{"compound": "CH2CNH(ads) on NiAl(100) with Al termination", "method": "r2SCAN+rVV10//rev-vdW-DF2", "remark": "the same calculation in rev-vdW-DF2 missed its lab check on binding energies", "harmonic Gibbs free energy of adsorption at 10 Pa and 200 °C [eV]": -2.24, "harmonic Gibbs free energy of adsorption at 10 Pa and 300 °C [eV]": -1.95, "harmonic Gibbs free energy of adsorption at 10 Pa and 400 °C [eV]": -1.67}